Calculated properties

## ordered W0.5Mo0.5Se0.25S1.75 (P1, #1)
HSE06+D3(BJ) results
electron effective mass: 0.53 mₑ

## LiNbO3-type magnesium metasilicate
MVS results
electron effective mass: 0.43 mₑ

## ordered InSe0.25S0.75 (Cm, #8)
r²SCAN+D3(BJ) results
electron effective mass: 0.16 mₑ

## Ba2SbH (P4/nmm, #129)
r²SCAN results
electron effective mass: 0.25 mₑ

## Al2SnO5 (aluminum tin oxide) (Cmcm, #63)
DFT-LDA results
electron effective mass: 0.38 mₑ

## Pb2SrS3 (lead strontium sulfide) (P-3m1, #164)
DFT-LDA results
electron effective mass: 0.22 mₑ

## Rb2NaAgTiSe4 (C222)
rMS-RPBEl results
electron effective mass: 1.51 mₑ

## MgSbSe2Br (C2/m)
TASK results
remark: doubtful
electron effective mass: 0.41 mₑ

## ordered Cd0.75Zn0.25Se0.25Te0.75 (R3m, #160)
r²SCAN-L results
electron effective mass: 0.09 mₑ

## Na2Li2TiO4 (C2/m)
DFT-LDA results
remark: doubtful
electron effective mass: 1.68 mₑ

## K2PbBr4 (potassium lead bromide) (C2/m, #12)
GGA-PBEsol results
electron effective mass: 0.59 mₑ

## LiSrCuF6 (lithium strontium copper fluoride) (P312, #149)
mBEEF results
electron effective mass: 4.99 mₑ

## InAlS3 (indium aluminum sulfide) (R3m, #160)
r²SCAN+D3(BJ) results
electron effective mass: 0.52 mₑ

## ordered Zn0.5Cd0.5Ga2O4 (C2/m, #12)
HISS results
electron effective mass: 0.28 mₑ

## BiSbNb2O8 (I-4)
GGA-PBEsol results
electron effective mass: 0.91 mₑ

## Cu2TeI5Br (P1, #1)
r²SCAN+D3(BJ) results
electron effective mass: 0.52 mₑ

## CuAgGe2N2O2 (Pm, #6)
GGA-PBEsol results
electron effective mass: 0.48 mₑ

## Ba2HFCl2 (P-4m2, #115)
HSE12 results
electron effective mass: 0.55 mₑ

## BaSrSnTe3 (C2/m)
GGA-PBEsol results
electron effective mass: 0.24 mₑ

## zinc metasilicate (R3c, #161)
TASK results
electron effective mass: 0.38 mₑ

## MgCdHgSe3 (magnesium cadmium mercury selenide) (P-4m2, #115)
GGA-PBEsol results
electron effective mass: 0.06 mₑ

## GaAl3As2BiSb (Cm, #8)
LAK results
electron effective mass: 0.12 mₑ

## MgAs2P2 (P21/c, #14)
r²SCAN results
electron effective mass: 0.38 mₑ

## CaB2ZrO6 (R-3c)
HISS+SOC results
electron effective mass: 1.81 mₑ

## Pb3Zn2Se5 (R3m)
rVV10 results
electron effective mass: 0.18 mₑ

## K2PbSnP2 (potassium lead tin phosphide) (P3m1, #156)
DFT-LDA results
remark: doubtful
electron effective mass: 0.12 mₑ

## ordered W0.75Mo0.25SeTe (Pmm2, #25)
r²SCAN+rVV10 results
remark: doubtful
electron effective mass: 0.71 mₑ

## Mg4TiSiO8 (F-43m, #216)
SCAN+rVV10 results
remark: doubtful
electron effective mass: 3.75 mₑ

## LuYO3 (lutetium yttrium oxide) (P21/m, #11)
HSE results
electron effective mass: 0.55 mₑ

## LiLaSe2 (R-3m)
PBEsol+D3 results
electron effective mass: 0.42 mₑ

## Mg2Al2Se3Te2 (P-3m1, #164)
rVV10 results
electron effective mass: 0.31 mₑ

## Cs3Rb3ZnHg2Te3 (Imm2, #44)
AK13 results
electron effective mass: 0.74 mₑ